Simulation summary

Formula, Space group, System, Functional, Remark, E_form [eV per atom]
C1 N1 Nb1 Zr1, Pmm2, superlattice period 4 + 4, PET-OMat-S (machine-learned potential), -, -1.06
HfZrSO, P-6m2, 2 + 2 superlattice, DFT (r2SCAN), -, -2.06
GeSiO4, Pmn21, -, DFT-PBEsol, -, -2.25
Cu1 Li1 O6 Ta2, R32, superlattice period 1 + 1, DFT-PBEsol, -, -2.40
In1 Te1, -, isolated sheet, PBEsol+D3, -, -0.20
Bi1 Cd2 Cl1, P6̄m2, -, PET-MAD-S 1.6 (machine-learned potential), -, -0.40
Ge4 Nb1 Ti2 Zr1, P2/m, superlattice period 2 + 2, DFT-PBE, doubtful: it includes the strain energy of another functional's geometry, -0.42
Cd1 Pb3 Se4, C2/m, -, DFT (LDA), -, -0.49